Calculated properties

| formula | symmetry | case | functional | remark | result |
|---|---|---|---|---|---|
| amorphous Ga-Zn oxide (Ga:Zn = 1:2) | - | O atom (bonded to 4 Zn; 2.87 Å from the defect) at an O vacancy (charge 0; the missing O was bonded to 4 Zn; nearest metals Zn at 1.4 Å, Zn at 1.4 Å, Zn at 1.7 Å, Zn at 3.1 Å and Zn at 3.4 Å) | DFT-r2SCAN | such values missed their lab check; a learned potential made the glass | quadrupole coupling C_Q of ¹⁷O 1.97 MHz; field-gradient asymmetry η 0.40 |
| C (carbon) | Fd$\bar{3}$m, #227 | S–vacancy pair ($\mathrm{S_{C}}$–$\mathrm{v_{C}}$), total magnetization (μB): 0 for q = 0, 1 for q = -1 | HISS | such values missed their lab check | relaxation energy (charge 0, from the geometry of charge -1) 0.23 eV; Huang Rhys factor (charge 0, from the geometry of charge -1) 2.5; effective phonon energy (charge 0, along the 0/-1 configuration coordinate) 93 meV; relaxation energy (charge -1, from the geometry of charge 0) 0.23 eV; Huang Rhys factor (charge -1, from the geometry of charge 0) 2.5; effective phonon energy (charge -1, along the 0/-1 configuration coordinate) 93 meV |